Computed values

Formula  System  Functional  Remark  Result
gaseous AsH2(OSiMe3)  name: (trimethylsiloxy)arsine  binary-encounter-Bethe (BEB) theory on G0W0 levels//ωB97X-D3(BJ)  not checked against measurements  Maxwellian electron-impact ionization rate coefficient at Te = 2 eV 4.1e-16 m³/s; Maxwellian electron-impact ionization rate coefficient at Te = 3 eV 3.6e-15 m³/s; Maxwellian electron-impact ionization rate coefficient at Te = 5 eV 2.5e-14 m³/s; Maxwellian electron-impact ionization rate coefficient at Te = 10 eV 1.3e-13 m³/s
W(110) surface with a 1/2 ML (2×1) oxygen overlayer in threefold sites  C atom (in C2H5S; bonded to 3 H and C) of reacted EtSH (split into C2H5S (on W) and H (on W)), adsorbed at an areal density of 0.88/nm²  r²SCAN on r²SCAN+rVV10 geometries  other products may be lower  net Bader charge of the carbon atom in the ground state 0.00 e; C Bader charge (core-hole state, incl. hole charge) -1.12 e; extra electrons in the adsorbate's Bader volumes with the core hole relative to the ground state (overestimate of charge transfer) 0.43
gaseous SiCpH2  name: (cyclopentadienyl)dihydridosilicon  binary-encounter-Bethe (BEB) theory on G0W0 levels//ωB97X-D3(BJ)  this method missed its lab check  maximum total electron-impact ionization cross section 16.7 Å²
a-InGaZnO4 at a low density of 5.24 g/cm³  O atom (bonded to 2 Ga and 1 Zn; 3.70 Å from the defect) at an O vacancy with one H 2.5 Å away (charge -1; as H on metal; the missing O was bonded to 2 In and 2 Zn; the metals nearest to the vacant site are In at 1.7 Å, Zn at 1.8 Å, In at 2.1 Å, Zn at 2.3 Å and Ga at 3.4 Å)  HSE06 on r²SCAN geometries  such values missed their lab check; a learned potential made the glass; it may ionize in a larger cell; metals trap two of the electrons, and in HSE06 such forms are almost never as stable as charge +1  ¹⁷O quadrupole coupling constant (C_Q) 4.50 MHz
gaseous SiMe(CF3)  name: methyl(trifluoromethyl)silicon  G0W0@ωB97X-D3(BJ)//ωB97X-D3(BJ)  not checked against measurements  binding energy of occupied level 11 counted down from the HOMO, degenerate levels counted once 23.0 eV; binding energy of occupied level 12 counted down from the HOMO, degenerate levels counted once 23.4 eV; binding energy of occupied level 13 counted down from the HOMO, degenerate levels counted once 37.7 eV; binding energy of occupied level 14 counted down from the HOMO, degenerate levels counted once 40.1 eV
baddeleyite (ZrO2)  substitutional gold on the zirconium site (Au_Zr), net magnetization 1 μB (q = -4), 0 μB (q = -5)  HISS  it has rearranged away from the named sites; one charge is never the lowest (negative U); an unsure charge correction; the host also self-traps holes; such values missed their lab check  vertical emission energy for radiative hole capture at charge state -5 3.51 eV
amorphous HfO2 with 6.7 OH/nm²  band of the symmetric Hf-O stretch of OH bonded to two Hf (mixed with the Hf-O stretch of OH bonded to Hf; one mode per cell), slab model with a cell area of 1.2 nm²  r²SCAN+rVV10  one small patch, and a learned potential made the glass  avg. bond length (stretching bonds) 2.116 Å; Cartesian spring constant between the bonded atoms along the internuclear axis 7.9 eV/Å²
Ir(hfac)(CO)2(ads) → Ir(CF3C(O)CC(CF3)O)(CO)2(ads) + H(ads) on Ir(211) bearing 4.4 Al atoms per square nanometre  1.82 nm² cell, hfac: hexafluoroacetylacetonate  rev-vdW-DF2  this method missed its lab check on clean surfaces' barriers; the barrier may be too high, as the path starts above the reactants' lowest state  apparent activation barrier, referenced to the gas-phase reactant -4.08 eV
Si0.5Ge0.5(100)-(2×1), with one H on each dimer atom  adsorbed product of the step Si-H* + BCl3 → Si-BCl2* + HCl, coverage 0.82 per nm²  r²SCAN on r²SCAN+rVV10 geometries  one random arrangement of the alloy; the product may have lower forms  adsorbate-induced vacuum level shift relative to the adsorbate-free surface 0.14 eV
Y-doped Σ3 (112)[1-10] symmetric tilt grain boundary in bcc Mo  A = 0.73 nm² per solute  GGA-PBEsol  only its sign in r2SCAN was checked against measurements  solute-induced change in the work of separation per solute atom in the Rice-Wang model, lowest-energy site on either fracture surface (negative = embrittling) -2.76 eV
MoCl5 on mono-H-terminated Ge(100)-(2×1), both dimer atoms carrying one H each  0.78 intact molecules per nm²  r²SCAN+rVV10  not checked against measurements; the gap nearly closes, so it's sensitive to the cell and method  Ead (negative values indicate attraction to the surface) -0.92 eV
alpha-quartz SiO2  defect pair of substitutional tin on the silicon site and substitutional carbon on the silicon site (Sn_Si–C_Si), lowest-energy configuration for each charge state  r²SCAN  its two charges lie on unlike sites or axes; not checked against measurements  trap level Et − Ev (1+/0) 0.09 eV; pressure coefficient of the energy separation from the VBM up to the (+1/0) level -77 meV/GPa; d[EC − ε(+1/0)]/dP 170 meV/GPa
ZrCl3(NSi2H6) → ZrCl3 + NSi2H6 (gas phase)  -  CCSD(T)//ωB97X-D3(BJ)  not checked against measurements  bond dissociation energy at 0 K 4.76 eV
pre-reaction complex of the gas-phase ligand exchange Al(CH3)2Cl + SiCl(CH3)3 → Al(CH3)Cl2 + Si(CH3)4  multiplicity: singlet  r²SCAN-D4//ωB97X-D3(BJ)  not checked against measurements  enthalpy at 298 K with respect to the infinitely separated reactants -46.8 kJ/mol
Si  hydrogen interstitial (H_i), defect charge of +1  r²SCAN + T-matrix  not checked against measurements; rough, as an atom is too loosely held to be harmonic  first (lowest) phonon-scattering resonance frequency, from phase shifts, whether sharp or broad 3.0 THz
amorphous multicomponent oxide with In, Ga and Zn cations in a mole ratio of 1:1:2  Zn atom (neighbours O at 1.97, 1.99 and 2.01 Å; H at 1.70 Å; nearest metal Zn at 2.60 Å; 1.7 Å from the defect) at an O vacancy with one H 4.8 Å away (charge -1; as H on metal; the missing O was bonded to 1 In and 2 Zn; the metals nearest to the vacant site are In at 1.4 Å, Zn at 2.0 Å, Zn at 2.5 Å, Zn at 3.1 Å and Zn at 3.3 Å)  HSE06 ΔSCF on r²SCAN geometries  not checked against measurements; a learned potential made the glass; metals trap two of the electrons, and in HSE06 such forms are almost never as stable as charge +1; without the cell's charged background, about 0.2 eV higher per unit of positive charge  Zn 2p core-level binding energy shift relative to the Zn average in the defect-free film -0.01 eV
added Bi atom in a-Ru50Zr50  relaxed from the largest voids, site-averaged  r²SCAN  a learned potential made the glass  net atomic charge of Bi at its resting site from Bader analysis -0.79 e; VB(Bi), relaxed site 26.5 Å3; atomic magnetic moment of Bi at a local energy minimum 0 Bohr magnetons; distance from Bi to its nearest neighbor at rest 2.80 Å
TaN(100) (cubic, clean, distorted)  Zn atom (bonded to 2 C, and to N and 2 Ta of the surface) of intact adsorbed ZnEt2, adsorbed at an areal density of 0.65/nm²  r²SCAN+rVV10  the thin slab distorts; the surface is metastable, as it has a lower form  min. Zn-C bond distance 1.98 Å; Zn-C bond length (max) 1.99 Å; adsorbate–surface Zn–N bond length 2.07 Å; adsorbate–surface Zn–Ta bond length 2.80 Å; height relative to the topmost heavy atom of the surface before adsorption 1.7 Å
perovskite BaTiO3 with 1 Mg for Ti and 2 La for Ba in 8 formula units  lowest arrangement found, stress-free, space group Cm, pseudocubic axes a ≤ b ≤ c  GGA-PBEsol  the same calculation in PBEsol on the r2SCAN+rVV10 structure missed its lab check  ion-clamped dielectric constant in the a direction 6.03; clamped-ion permittivity along the b axis 5.80; cc component of the high-frequency dielectric tensor ε∞ 5.80
[Co(HSO4)(H2O)5]2+ cation in aqueous media  octahedral, singlet, ligand bound by 1 sulfuryl O, protonated at sulfuryl O; ligand, in any protonation state: sulfate  ωB97M-V/SMD//B3LYP-D4 with no outer waters  -  HOMO level -11.660 eV; lowest virtual orbital energy εL (possibly a diffuse state) -1.580 eV; implicit solvation energy -1112.0 kJ/mol; dipole moment about the center of mass 24.73 D
3C-SiC  substitutional silver on the silicon site (Ag_Si), net magnetization 2 μB (q = -1), 1 μB (q = -2)  DD-r²SCAN  the spin is unsure; such values missed their lab check  E_rel (q = -1, from the q = -2 geometry) 0.26 eV; Huang–Rhys factor in charge state -1, starting from the geometry of charge state -2 4.0; 1D effective phonon energy ħΩ, charge -1, -1/-2 CCD 55 meV; E_rel (q = -2, from the q = -1 geometry) 0.27 eV; Huang–Rhys factor in charge state -2, starting from the geometry of charge state -1 4.0; 1D effective phonon energy ħΩ, charge -2, -1/-2 CCD 58 meV
gas-phase reaction Cu(hfac)(PH3) → Cu(hfac) + PH3  hfac: hexafluoroacetylacetonato  a collision-limit estimate on ωB97M(2)//PBE0-D3(BJ)  not checked against measurements  upper-bound log10 k(p→∞) at 200 °C, with k in s⁻¹ -0.8; upper-bound log10 k(p→∞) at 300 °C, with k in s⁻¹ 2.4; upper-bound log10 k(p→∞) at 400 °C, with k in s⁻¹ 4.6
N on O's site near the interface of Al2O3 on Al0.25Ga0.75N(0001)  2.9 Å into the amorphous Al2O3 from interface 2, the N face, (000-1), of Al0.25Ga0.75N against Al2O3, at a site bonded to 3 Al  HISS  one site in one model; a metastable level in HSE06; its depth differs with its charge; the same calculation in HSE06 missed its lab check  thermodynamic charge-state transition energy (+1/0) from the valence band top of Al0.25Ga0.75N 0.45 eV
Ga dangling bond (backed by two As and one O) with added OH near the interface of Al2O3 on Ga-terminated GaAs(001)  0.7 Å into the GaAs from interface 1, its upper cation-terminated (001) face against Al2O3  r²SCAN  one site in one model; shallow levels aren't counted; a lower structure may be missing; the passivant also bonds to other atoms; its depth differs with its charge  charge state with the lowest formation energy at every Fermi level in the GaAs gap 0.00 e